CdBeTe2 (Pna21) by HSE06 => calculated electronic band gap 2.68 eV